Computed values

DD-RSH-CAM run on 2H-MoSe2 (P63/mmc), Cu on Mo's site (remark: this method missed its lab check) finished: highest thermodynamically stable charge state = 0.00 e, lowest stable charge state = -2 e
DFT-HSE06 run on MgZn₃Se₄ (P-43m), B at an interstitial site, ordered alloy (remark: a lower state may be missing; this method missed its lab check) finished: highest thermodynamically stable charge state = 3 e, lowest stable charge state = -1 e
DFT-HSE06 run on WO3 (P21/c), Pd on W's site (remark: the carriers may be the host's own; a charge may not be stable; a further charge may be stable) finished: highest thermodynamically stable charge state = 2 e
DD-RSH-CAM run on zincblende cadmium telluride, Si at an interstitial site (remark: a charge may not be stable; a lower state may be missing; the guest may have taken a host atom's site; this method missed its lab check) finished: highest thermodynamically stable charge state = 4 e
DFT-HSE06 run on Ga₃AlP₄ (P-43m), Pb atom occupying a Ga lattice site, ordered alloy (remark: this method missed its lab check) finished: highest thermodynamically stable charge state = 1 e, lowest stable charge state = -1 e
r2SCAN+rVV10 with HSE06 band edges run on α-arsenic telluride, Ba atom occupying an As lattice site, Wyckoff position 4i, 3-fold coordinated by Te, average bond length 2.67 Å (remark: a lower state may be missing; a charge may not be stable; a further charge may be stable; this method missed its lab check) finished: highest thermodynamically stable charge state = 1 e, lowest stable charge state = -1 e
r2SCAN+rVV10 with HSE06 band edges run on GaAlSb₂ (P-4m2), C atom occupying a Ga lattice site, ordered alloy (remark: a further charge may be stable; this method missed its lab check) finished: highest thermodynamically stable charge state = 1 e, lowest stable charge state = -1 e
DFT-HSE06 run on indium antimonide-I, Ni at an interstitial site (remark: a lower state may be missing; a further charge may be stable; this method missed its lab check) finished: highest thermodynamically stable charge state = 1 e, lowest stable charge state = 0.00 e